DFT results

[r2SCAN] Hf4C2BiSb in P-6m2: hafnium 5d occupation number per atom = 3.0, carbon 2p occupation number per atom = 3.3, C 2p-band center vs. EF (occupied states) = -3.85 eV, bismuth 6s occupation number per atom = 1.7, Bi 6s-band center vs. EF (occupied states) = -11.79 eV, bismuth 6p occupation number per atom = 3.4
[r2SCAN] Na3Bi2SbS6 in C2/m: bismuth 6s occupation number per atom = 2.0, DOS-weighted average of E − E_VBM over occupied Bi 6s states = -10.01 eV, bismuth 6p occupation number per atom = 2.1, antimony 5s occupation number per atom = 2.0, DOS-weighted average of E − E_VBM over occupied Sb 5s states = -7.74 eV, antimony 5p occupation number per atom = 2.2
[r2SCAN] Ca2ZrPt4Ge3 in P-4m2: average Bader charge of Ca = 1.44 e, average Bader charge of Zr = 1.63 e, average Bader charge of Pt = -1.18 e, average Bader charge of Ge = 0.07 e
[r2SCAN] Tb2Mn3Si5 in P4/mnc: mean Bader basin volume V_Bader of Tb = 15.9 Å^3, mean Bader basin volume V_Bader of Mn = 12.4 Å^3, mean Bader basin volume V_Bader of Si = 17.4 Å^3
[HSE06] C18H16ClNO in P2_1: calculated bandgap = 4.17 eV
[r2SCAN] La2PdPt3Sb4 in P-4m2: volume-normalised absorption cross-section of a small spherical particle in water over 400–700 nm = 17 μm²/μm³, volume-normalised absorption cross-section of a small spherical particle in water over 700–1350 nm = 7.3 μm²/μm³
[r2SCAN] Pd5GaSe in P4/mmm: reflectance at a wavelength of 450 nm = 58 %, reflectance at a wavelength of 550 nm = 60 %, reflectance at a wavelength of 633 nm = 65 %, reflectance at a wavelength of 650 nm = 67 %
[r2SCAN] SrAg2ZnF8 in P-1: hull distance = 60 meV per atom, cohesive energy Ec = 3.66 eV atom⁻¹, D_calc = 5.11 g cm⁻³
[r2SCAN+rVV10] La2NiAs in Cmcm: atomic volume = 27.2 Å3/atom
[r2SCAN+rVV10] C16H18O8Zn in C2: electron effective mass along a = 5.1 m_e, effective mass of electrons along the crystallographic b axis = 7.9 m_e
[r2SCAN] Rh5CuGa4 in P4/mmm: ε1 at 633 nm = 0.65, imaginary part of the relative permittivity at 633 nm = 19
[r2SCAN+U] Mn3GeO6 in R3: hull distance = 25 meV per atom, D_calc = 5.33 g cm⁻³
[r2SCAN] LiZrSbS4 in Imma: mean Bader basin volume V_Bader of Li = 4.0 Å^3, mean Bader basin volume V_Bader of Zr = 12.7 Å^3, mean Bader basin volume V_Bader of Sb = 19.2 Å^3, mean Bader basin volume V_Bader of S = 31.3 Å^3
[r2SCAN] CrV2Te4 in Cm: shear elastic modulus = 34.6 GPa, Young modulus = 86.1 GPa, Poisson's ratio = 0.25, D_calc = 6.35 g cm⁻³, bulk modulus B = 55.8 GPa, elastic anisotropy index Aᵁ = 0.32
[r2SCAN] VCrRuAl in F-43m: reflectance at a wavelength of 450 nm = 52 %, reflectance at a wavelength of 550 nm = 51 %, reflectance at a wavelength of 633 nm = 50 %, reflectance at a wavelength of 650 nm = 50 %
[r2SCAN shifted to the HSE06 gap] La2MgPdO6 in R-3: n∞ = 2.27, ε_inf = 5.14, real refractive index (589 nm) = 2.35, double refraction at long wavelengths = 0.060, birefringence at 589 nm = 0.065, νd = 19